First-principles data

crystal & space group & system & functional & result \\
\hline
RbIn2As2 & C2/m & - & PBEsol & phonon contribution to the resistivity at T = 300 K along the best-conducting axis 21.84 micro-ohm cm; ratio of the largest to the smallest principal resistivity 57.99; phonon-limited electrical resistivity at 77 K from the Ziman formula 10.39 micro-ohm cm; phonon-limited temperature coefficient of resistivity α (300 K) 0.341 % per K; electron momentum relaxation time at 300 K (Drude model) 8.0 fs; unscreened plasma energy ħω_p calculated with the PBEsol functional 3.61 eV \\
KCuHfSe3 & Cmcm & temperature: 300 & Boltzmann equation in the hybrid HSE06 & HSE06 lattice thermal conductivity κ$_{lat}$ at 300 K, averaged over x, y and z 1.6 W/m-K; min. principal κ$_L$ (300 K, BTE, HSE06) 0.45 W/m-K; lattice thermal conductivity anisotropy ratio κ$_{max}$/κ$_{min}$ at 300 K (BTE, HSE06) 5.22; average phonon linewidth as a percentage of frequency at 300 K from a BTE calculation at the HSE06 level 3.97 %; relative coherence contribution to the lattice thermal conductivity at 300 K (BTE, HSE06) 10.23 % \\